{"compound": "hexagonal Mn3Cu4Ge2(10-10)", "space_group": "P-62m, hexagonal", "system": "12.0 Å film", "method": "DFT-PBEsol", "theoretical energy gap [eV]": 0.0}
{"compound": "tetragonal PtIn5(110)", "space_group": "I4/mcm, tetragonal", "system": "3.5 Å film", "method": "DFT-HSE06", "average DOS within approximately ±0.2 eV of the Fermi level [states/eV per atom]": 0.490}